Simulation summary

With ωB97M-V//r2SCAN+rVV10, we obtain for SiH2(NHtBu)2 adsorbed on bare Si(100), with buckled dimers (p(2×2)) (coverage 0.42 per nm², reacted: split into SiC8H21N2 (on Si) and H (on Si), 1 Si-H bond opened) (remark: the same calculation in r2SCAN+rVV10 missed its lab check; other products may be lower) a reactive adsorption energy relative to the gas-phase molecule (negative = exothermic) of -3.66 eV. With rev-vdW-DF2//r2SCAN+rVV10, we obtain for WF6 adsorbed on bare hexagonal La2O3(0001) (coverage 0.83 per nm², intact) (remark: not checked against measurements; a bond of the surface opens) an electronic adsorption energy ΔE_ads, exothermic negative of -2.25 eV.